At the optB88-vdW//rev-vdW-DF2 level, SiH2I2* → SiHI2* + H* on Co/Si-terminated CoSi(100) with 0.6 iPr-dad per nm² (1.56 nm² cell, iPr-dad: 1,4-diisopropyl-1,4-diazabutadiene) (remark: not checked against measurements; an adsorbed state may be short-lived; it may split as it lands) shows a reaction energy with each species adsorbed separately of -0.36 eV.

According to hybrid DFT (HSE06), the H_i defect in c-boron nitride (total spin moment of 1 μB in the 0 charge state and 0 μB in the -1 charge state, with a metastable structure in the 0 charge state) (remark: from an extrapolated curve; such barriers missed their lab check, and real ones can be far lower) has an Eb,p (classical, CC diagram, q = -1 before capture) of 1.25 eV.

According to RPBE on r2SCAN geometries, an Zn atom occupying an W site in amorphous W2C (arithmetic mean over sites) (remark: not checked against measurements; a learned potential made the glass; only 1 site gave a value; sites were chosen for an easy hop of the host's atom) has a vacancy binding energy, Eb, with a neighbouring W vacancy (positive if attractive) of -1.07 eV, an activation barrier for a jump into an adjacent vacant W site of 0.56 eV and a difference in vacancy-mediated diffusion activation energy from W self-diffusion, taken as barrier difference less vacancy binding energy of 0.66 eV.

At the HISS level, an As dangling bond (backed by one As, one Ga and one In) with added Cl near the interface of Al2O3 on As-terminated In0.5Ga0.5As(001) (In0.5Ga0.5As side of interface 2 with Al2O3 (lower In0.5Ga0.5As(001) face, As-terminated), distance 1.3 Å) (remark: one site in one model; a lower structure may be missing; the passivant doesn't stay bonded at the defect; the defect moves or rebonds away from this site; the same calculation in HSE06 missed its lab check) shows a (-1/-2) charge transition level above the VBM of In0.5Ga0.5As of 0.66 eV.

According to DFT (r2SCAN), a C vacancy near the interface of nitrided SiO2 on the polar faces of 4H-SiC (3.8 Å into the 4H-SiC from interface 1, the Si face, (0001), of 4H-SiC against nitrided SiO2, at a site bonded to 4 Si, Fermi level at the VBM of 4H-SiC, against graphite) (remark: one site in one model; not checked against measurements) has a formation energy for a defect charge of +2 of 2.48 eV, a formation energy for a defect charge of +1 of 3.50 eV, a formation energy for a defect charge of 0 of 4.81 eV, a formation energy for a defect charge of -1 of 6.97 eV and a formation energy for a defect charge of -2 of 9.02 eV.

According to optB88-vdW//rev-vdW-DF2, cyclo[C(CCH2)CHCHCHCH] adsorbed on Co/Si-terminated CoSi2(110) (remark: the same calculation in rev-vdW-DF2 missed its lab check on binding energies) has a Gibbs adsorption energy within the harmonic approximation at 200 °C and 10 Pa of -1.26 eV, a Gibbs adsorption energy within the harmonic approximation at 300 °C and 10 Pa of -0.94 eV and a Gibbs adsorption energy within the harmonic approximation at 400 °C and 10 Pa of -0.62 eV.

According to LAK on r2SCAN geometries, an O atom (bonded to 3 In and 1 Ga; 2.84 Å from the defect) at an O vacancy (charge +2; the missing O was bonded to 3 In; nearest metals In at 2.5 Å, In at 2.6 Å, In at 2.9 Å, Ga at 3.1 Å and In at 3.2 Å) in a-In-Ga-O (cation ratio In:Ga = 3:1) (remark: such values missed their lab check; a learned potential made the glass; includes a lasting rearrangement of the glass) has a nuclear quadrupole coupling constant C_Q of ¹⁷O of -1.87 MHz.

According to HISS, the Re_Zn defect in wurtzite zinc oxide in P63mc (spin magnetic moments of 1 and 2 μB in charge states +4 and +3, respectively) (remark: an unsure charge correction; such values missed their lab check) has an E(q = +4, Req of q = +3) − E(q = +4, Req of q = +4) of 1.07 eV, a Huang–Rhys factor in charge state +4, starting from the geometry of charge state +3 of 34, an effective phonon energy at charge +4, +4/+3 configuration coordinate of 28 meV, an E(q = +3, Req of q = +4) − E(q = +3, Req of q = +3) of 1.16 eV, a Huang–Rhys factor in charge state +3, starting from the geometry of charge state +4 of 35 and an effective phonon energy at charge +3, +4/+3 configuration coordinate of 29 meV.

According to binary-encounter-Bethe (BEB) theory on G0W0 levels//ωB97X-D3(BJ), gaseous Cu(O2CH) (name: (formato)copper) (remark: not checked against measurements) has a peak total electron-impact ionisation cross-section of 9.23 Å² and an electron energy at the peak of the ionisation cross section of 110 eV.

At the RPBE//r2SCAN+rVV10 level, the etch step (*Si)3CF + HF(g) → (*Si)2CHF + *SiF (HF breaking the C-Si back bond) on (000-1) face of 4H-SiC with one fluorine atom bonded to every surface carbon atom (0.98 nm² surface cell) (remark: not checked against measurements; on the hexagonally stacked one of this polytype's two terraces) shows an adsorption energy E_ads before reaction (negative = exothermic) of 0.04 eV.

According to transition-state theory on RPBE with PBEsol's prefactor, a single Pt adatom at an A step (with a square microfacet) of Zr(0001) (remark: the same calculation in r2SCAN+rVV10 missed its lab check on barriers; the program warned about an electronic state; the slab's magnetism may be an artefact) has a rate constant k(25 °C) per path for terrace hops of 7.4e+06 s⁻¹, a rate constant k(100 °C) per path for terrace hops of 9.3e+07 s⁻¹, a rate constant k(250 °C) per path for terrace hops of 1.7e+09 s⁻¹ and a rate constant k(400 °C) per path for terrace hops of 8.3e+09 s⁻¹.

According to DFT (r2SCAN), H at V_O in a-InGaSnZnO (In:Ga:Sn:Zn = 2:1:1:2 at.) (q = -1, d(H–In) = 1.74 Å, 2.35 Å, d_min(H···O) = 2.62 Å) (remark: a learned potential made the glass; this method's wavenumbers just missed their lab check) has a wavenumber of the stiffest harmonic H mode of 1717 cm^-1 and a Bader charge on H of -0.40 e.

At the DFT (r2SCAN) level, sodium chloride in Fm-3m (tensile loading in the [110] direction, uniaxial stress state) (remark: past the first instability in r2SCAN; on a coarse k-mesh that may miss the band edges) shows a bandgap at the r2SCAN peak stress of 4.62 eV.

At the PBEsol ΔSCF on r2SCAN+rVV10 geometries level, a Ge atom (bonded to 4 Cl, and to Si of the surface) of intact adsorbed GeCl4 on clean NiSi(010) surface (indexed in Pnma with b as the shortest axis) (adsorbed at a surface density of 0.89 × 10¹⁴ per cm²) (remark: not checked against measurements; the thin slab distorts; the surface is metastable, as it has a lower form; partly dissociated, with a bond stretched by over 18%; a 3p hole stands in for the 3d one; at best metastable, as a reacted form is lower) shows a Ge 3d5/2 BE shift from Ge with 4 bonded Cl neighbors in GeCl4 vapor (WF of the adsorbate-free surface added) of -4.14 eV.

At the r2SCAN+rVV10//rev-vdW-DF2 level, the reaction Mo((CH3)3CN)2(N(CH3)2)2* + H* → Mo((CH3)3CN)2(N(CH3)2)* + HN(CH3)2* on Si-terminated Mo3Si(110) (remark: this method puts whole depositions too far uphill) shows a reaction energy with each species adsorbed separately of -0.92 eV.

According to DFT (r2SCAN), vanadium in place of an tantalum atom in amorphous Ta39Al14N47 (arithmetic mean over sites) (remark: not checked against measurements; a learned potential made the glass; sites were chosen for an easy hop of the host's atom) has a vacancy binding energy, Eb, with a neighbouring Ta vacancy (positive if attractive) of -0.34 eV, an activation barrier for a jump into an adjacent vacant Ta site of 0.76 eV and a difference in vacancy-mediated diffusion activation energy from Ta self-diffusion, taken as barrier difference less vacancy binding energy of -0.37 eV.

According to r2SCAN+rVV10, antipolar orthorhombic (Pbca) ZrO2 doped with 12.5 cat.% Ho, charge-compensated by oxygen vacancies on 3.12% of the O sites (0 GPa, Zr28Ho4O62 quasirandom supercell, single configuration) (remark: not checked against measurements) has a short lattice constant of the pseudocubic cell of 5.081 angstrom, an intermediate pseudocubic lattice parameter of 5.143 angstrom and a maximum pseudocubic lattice parameter of 5.273 angstrom.

According to LC-ωPBE-D3(BJ)/SMD//B3LYP-D4, the aqueous oxidation of the Si-Si bond of SiH-Si at a corner of a ten-atom cage cut from silicon and capped with H, as on a (111) face (a cluster model of silicon) by peracetic acid with HF (3 further explicit waters, etchant at 1 mol/L, its parts already together, multistep oxidation) (remark: this method missed its lab check) has a largest free energy barrier at 25 °C measured from the reactants or any preceding minimum of 134.1 kJ/mol and a log10 of the pseudo-first-order Eyring rate constant per bond in s⁻¹ at 25 °C and 1 mol/L preassociated etchant of -10.7.

At the r2SCAN+rVV10 level, a Cl atom (in Cl3Ti; bonded to Ti; Cl-Ti 2.27 Å) of the adsorbed product of the step TiCl4 → TiCl3* + Cl* on clean MgO(100) (adsorbed at a surface density of 0.71 × 10¹⁴ per cm²) (remark: the product may have lower forms) shows a Δz above the uppermost heavy atom of the adsorbate-free surface of 2.8 angstrom.

According to DFT (PBEsol), a single Mo adatom on the Cu(111) surface alloy with 25 at.% Mn in the outermost layer (remark: not checked against measurements; a lower route may have been missed; functionals disagree on its spin; the added element's arrangement is assumed) has a ΔE_hop, easy direction of 1.196 eV.

At the ωB97M-V/C-PCM//B3LYP-D4 level, the Si(OH)2F-NHSiH3 + NH4⁺/HF2⁻ reaction in water (Si–N cleavage, silicon nitride cluster model) (3 extra explicit H2O, [preassociated etchant] = 1 M, associative mechanism) (remark: this method missed its lab check) shows a ΔG(separated reactants → product complex) at 25 °C of -35.5 kJ/mol.

At the r2SCAN+rVV10 level, the polar Pca2₁ phase of ZrO2 with 12.5 cat.% Ti (lattice-matched to the polar phase's (001) plane under -2% biaxial strain, own minimum-energy orientation, cation disorder from a single Zr28Ti4O64 SQS) shows a volume per cation of 33.44 Å^3 and a mean biaxial stress (tension positive) of 0.2 GPa.

At the HSE06 on r2SCAN+rVV10 geometries level, GaN, layered hexagonal, buckling suppressed by constraint, cation-site dopants Be (25%) and Ge (25%) (0 GPa, Ga24Be12Ge12N48 quasirandom supercell, single configuration) (remark: not checked against measurements) shows a valence band offset relative to the wurtzite phase (anion-aligned) of 1.04 eV and a conduction band minimum relative to that of the wurtzite phase, anion-aligned of -0.26 eV.

According to r2SCAN with HSE06 band edges, the Pb_Zn defect in Zn4SeS3 in P-43m (ordered phase of the alloy) has a zero-phonon line (ZPL) for electron capture at q = +1 of 2.02 eV, a structural relaxation energy after a defect of charge +1 captures an electron of 0.37 eV, an average phonon energy ⟨ħω⟩ for electron trapping at a defect of charge +1 of 31 meV, a Huang–Rhys factor S (lower bound, electron capture, q = +1) of 11.9, a classical nonradiative multiphonon (NMP) barrier for electron capture in charge state +1 of 1.82 eV and a FWHM at 300 K of the luminescence from electron capture by a centre of charge +1 of 0.35 eV.

According to DD-PBE0 + transition-state theory with r2SCAN prefactors, oxygen vacancy in amorphous indium–gallium–zinc oxide (In:Ga:Zn atomic ratio 5:1:6) (162-atom cell, configuration 2) (remark: a learned potential made the glass; not checked against measurements; corrected for the glass's own relaxation) has a lg(D0 / cm² s⁻¹), charge state +2, Arrhenius fit over 100–400 °C of -0.1.

At the hybrid DFT (HSE06) level, a N_i-Bi_Si pair in diamond cubic silicon in Fd-3m (spin magnetic moments of 1 and 0 μB in charge states +1 and 0, respectively) (remark: such barriers missed their lab check, and real ones can be far lower) shows a Marcus activation energy for hole capture by the defect in charge state 0 of 0.00 eV.

According to r2SCAN ΔSCF, a F_N-Cd_Ga pair in wurtzite gallium nitride (charge +1, atom: Cd with 3 N at 2.13 to 2.14 Å and 1 F at 2.39 Å, part of the defect) (remark: such values missed their lab check, which had only other elements) has a Cd 3d core-level shift with respect to Cd_Ga in the -1 charge state of 1.47 eV, an initial-state contribution to the Cd 3d core-level shift relative to substitutional Cd on the Ga site in charge state -1 of 1.39 eV and a Cd 3d XPS shift due to final-state effects (referenced to cadmium substituting for gallium in the -1 charge state) of 0.08 eV.

At the DFT (r2SCAN) level, an O atom (bonded to 2 Ga and 1 Zn; 3.13 Å from the defect) at an O vacancy (charge +2; the missing O was bonded to 2 Ga and 2 Zn; nearest metals Ga at 2.1 Å, Zn at 2.2 Å, Ga at 2.4 Å, Ga at 3.5 Å and Zn at 3.5 Å) in amorphous Ga-Zn oxide (Ga:Zn = 2:1) (remark: not checked against measurements; a learned potential made the glass; includes a lasting rearrangement of the glass; without the cell's charged background, about 0.2 eV higher per unit of positive charge; with the core hole its sign may differ) shows an O 1s XPS binding energy shift (initial-state approximation) referenced to the mean of all O sites in the defect-free film of 0.11 eV and an O 1s binding energy shift in the initial-state approximation, relative to the same atom without the defect of 0.03 eV.

According to PBE0-D3(BJ)/SMD//B3LYP-D4 with no outer waters, the displacement of H2O from [Ga(NH2OH)2(H2O)4]³⁺ by NH2OH to form [Ga(NH2OH)3(H2O)3]³⁺ in aqueous solution (ligand, in any protonation state: hydroxylamine) (remark: the same calculation in ωB97M-V/SMD missed its lab check; the method's mean absolute error on like measurements is 10.0 log units) has a log10 K_assoc at T = 25 °C of 5.6.

At the HSE06 on r2SCAN geometries level, an In atom (bonded to 6 O; 3.71 Å from the defect) at an O vacancy holding one H (charge +1; as H on metal; the missing O was bonded to 2 In and 2 Zn; nearest metals Zn at 1.7 Å, Zn at 1.8 Å, In at 2.5 Å, In at 2.7 Å and Zn at 3.6 Å) in amorphous In-Ga-Zn oxide (In:Ga:Zn = 3:1:1) (remark: such values missed their lab check, which had only other elements; a learned potential made the glass) shows a C_Q (e²qQ/h) of ¹¹⁵In of 181 MHz.

According to DFT (r2SCAN), a Nb_Zr-N_O pair in monoclinic zirconia in P21/c (net charge 0, at the O lattice position having 4 Zr atoms 2.15 to 2.27 Å away) has a partial charge q from Bader analysis of one O atom 2.2 Å away from the defect center, the lower in signed value of 2 types there of -1.33 e, a net Bader charge of one oxygen atom located 2.2 Å from the center of the defect, for the higher-valued of 2 kinds of site there of -1.25 e, a Bader charge of one O atom 2.3 Å from the defect center of -1.33 e, a Bader charge of one O atom 2.6 Å from the defect center of -1.25 e, a Bader charge of one Zr atom 2.7 Å from the defect center of 2.62 e and a Bader charge of one O atom 2.7 Å from the defect center of -1.32 e.

According to DFT (r2SCAN), InAs:N (F-43m, N_N = 5.6×10²⁰ cm⁻³, 3.12% of As sites) (neutral dopants in a periodic supercell, lattice constants fixed at the undoped r2SCAN+rVV10 values, without SOC) (remark: not checked against measurements; the doped cell's gap is inverted; the doped cell is a semimetal) has a dopant scattering strength for electrons 1.27 eV from the band edge at scattering vector 0.90 Å⁻¹, as rms matrix element times cell volume of 360 eV Å³.